{"formula": "YLuSb2O8", "sg": "C2", "xc": "GGA-PBEsol", "vt (polycrystal) [km s⁻¹]": 3.311, "Debye temperature ΘD from the average sound velocity [K]": 478.4}
{"formula": "TbCuSb2", "sg": "P4/nmm", "case": "(100) surface, 4.3 Å film", "xc": "PBEsol+SOC", "D(E) averaged from about 0.2 eV below to about 0.2 eV above EF [states/eV per atom]": 2.187, "maximum local spin moment [Bohr magnetons]": 5.530, "largest single-atom μ_orb (magnitude) [Bohr magnetons]": 1.961}
{"formula": "Cd2Zn2Te3S", "sg": "Cm", "xc": "Stillinger-Weber (force field)", "Voigt–Reuss–Hill shear modulus [GPa]": 23.78, "polycrystalline Young's modulus (Hill) [GPa]": 62.41, "maximum zone-centre vibrational frequency of the computational cell [cm⁻¹]": 393.5, "energy relative to the composition-weighted average of CdZnTe2 and CdZnS2 in their P3m1 forms [meV per atom]": 32.71, "Hill-averaged Poisson ratio": 0.312, "speed of sound (longitudinal, polycrystalline) [km s⁻¹]": 3.947}
{"formula": "Hf2TiInC", "sg": "P2/m", "case": "Sc substituting for Hf, 1 in 12", "xc": "GGA-PBEsol", "remark": "doubtful: it relaxed to a cell whose proportions differ from the given one's by over 8%", "D(E) averaged from about 0.4 eV below to about 0.4 eV above EF [states/eV per atom]": 0.632}
{"formula": "(100)-oriented Be2SnSiP4 surface", "sg": "I-4", "case": "slab thickness = 10.5 Å", "xc": "DFT-LDA", "CBM depth below vacuum [eV]": 4.92}
{"formula": "Sr4Hf2Ti2O11 (strontium hafnium titanium oxide)", "sg": "Pm", "xc": "r²SCAN+D3(BJ)-ATM", "D(E) averaged from about 0.4 eV below to about 0.4 eV above EF [states/eV per atom]": 0.224}
{"formula": "PbGe5Se6", "sg": "P-62m", "xc": "PET-OMat-S (machine-learned potential)", "formation enthalpy [eV/atom]": -0.14}
{"formula": "Cu6InSi (copper indium silicide)", "sg": "Pmm2", "case": "neutral Cu vacancy (site 3 of 4), vs. pure elements, 32 atoms/cell", "xc": "GGA-PBEsol", "defect formation energy [eV]": 0.71}
{"formula": "Cd4HgSTe4", "sg": "R3m", "case": "(11-20) surface, 6.8 Å film", "xc": "r²SCAN", "CBM depth below vacuum [eV]": 3.84}
{"formula": "Ba-Ag-Al compound BaAg2Al", "sg": "P63/mmc", "case": "(10-10) face, slab thickness = 11.9 Å", "xc": "HSE03+SOC", "WF [eV]": 2.81}
{"formula": "Na3BrI2", "sg": "I4/mmm", "xc": "GGA-PBEsol", "Voigt–Reuss–Hill shear modulus [GPa]": 9.88, "polycrystalline Young's modulus (Hill) [GPa]": 25.06, "stiffness matrix element C11 [GPa]": 30.44, "stiffness matrix element C12 [GPa]": 15.22, "stiffness matrix element C13 [GPa]": 8.21}
{"formula": "Zr5TaSb2 (zirconium tantalum antimonide)", "sg": "C2/c", "case": "neutral Ta antisite on the Zr site (6-fold site), vs. pure elements, 32 atoms/cell", "xc": "PET-OMAD-S (machine-learned potential)", "defect formation energy [eV]": 0.91}
{"formula": "RbNa2Bi", "sg": "Pmmn", "xc": "DFT-LDA", "remark": "doubtful: it includes the strain energy of another functional's geometry", "formation enthalpy [eV/atom]": -0.40}
{"formula": "Hf3Cr3As2P", "sg": "P-6", "xc": "HSE03", "volume [Å³ per atom]": 14.9}
{"formula": "Ba2CuGe3 (barium copper germanide)", "sg": "Fmmm", "case": "neutral Ba vacancy (next to 4 Cu and 8 Ge), vs. pure elements, 24 atoms/cell", "xc": "HSE", "remark": "doubtful: it includes the strain energy of another functional's geometry", "defect formation energy [eV]": 3.25}
{"formula": "Zr4TaC4 (zirconium tantalum carbide)", "sg": "I4/m", "case": "(100) face, slab thickness = 3.6 Å", "xc": "r²SCAN", "mean nearest-neighbour distance [Å]": 2.155, "film thickness (nucleus to nucleus) [Å]": 3.116, "shortest interatomic contact [Å]": 2.073}